* Ti₂SrBaO₆ [No. 225], -1% [001] uniaxial strain: DFT (PBE) volume 13 Å³ per atom